Computed values

## hexagonal gallium mononitride, P substituting for N adjacent to B substituting for Ga, charge 0, Cs symmetry
RPBE at r2SCAN's lattice results
mean distance from B to 3 N neighbours (for the defect's B): 1.629 Å